Computed values

r2SCAN run on orthorhombic SnPtLa₂ (space group Amm2) finished: plasma frequency = 2.64 eV, rms Fermi velocity = 4.43 ×10⁵ m/s, resistivity times mean free path = 34.0 ×10⁻¹⁶ Ω m², lowest plasma frequency = 1.50 eV, highest plasma frequency = 3.42 eV, resistivity times mean free path along best axis = 21.9 ×10⁻¹⁶ Ω m²
r2SCAN run on orthorhombic Ga₂RbCsAs₂O₇ (space group Imm2) finished: elastic constant (C11) = 130 GPa, elastic constant (C12) = 33.0 GPa, elastic constant (C13) = 40.1 GPa, elastic constant (C22) = 57.9 GPa, elastic constant (C23) = 41.0 GPa, elastic constant (C33) = 64.0 GPa
r2SCAN run on tetragonal MoTiMgO₆ (space group P4₂nm) finished: energy above hull = 78 meV/atom, cohesive energy = 5.92 eV/atom, density = 4.55 g/cm³
r2SCAN run on tetragonal Au₄ScY (space group P4/mmm) finished: states at the Fermi level per eV per atom of its element (Y 4d) = 0.50, states at the Fermi level per eV per atom of its element (Sc 3d) = 0.56, states at the Fermi level per eV per atom of its element (Au 5d) = 0.029